Pb2ZrTiO6 [Fm-3m], at 2.5 GPa / r2SCAN / average volume per atom 13.1 Å³ per atom
V2RuFe [P4/mmm, tetragonal], +0.8% biaxial strain in the (100) plane / PBE / near-Fermi-level density of states (DOS, window half-width ≈ 0.2 eV) 1.172 states/eV per atom / degree of spin polarisation around EF 42.80 % / largest local spin magnetic moment μ_spin 1.408 μB
GaBNAs [P-6m2, hexagonal] / LDA / average volume per atom 15.4 Å³ per atom
HfNbZr2S8 [C222, orthorhombic] / PET-MAD-S 1.6 (machine-learned potential) / average volume per atom 22.6 Å³ per atom
BaY2Ni2O7 [I4/mmm, tetragonal] / r2SCAN / net magnetization 0.17 μB/atom
BiSbSe2Te, freestanding sheet / PBEsol / VBM depth below vacuum 5.60 eV
Hf3Ti5N8 [Pmmm, orthorhombic], +0.8% uniaxial strain along [100] / PBE / near-Fermi-level density of states (DOS, window half-width ≈ 0.4 eV) 0.426 states/eV per atom / strain energy 1.079 meV/atom / σ (uniaxial, tension positive) 4.263 GPa
monoclinic NiWO4 / B3LYP (remark: not the ground state) / calculated energy gap 3.46 eV [lab value: band gap = 2.97 eV (wolframite)]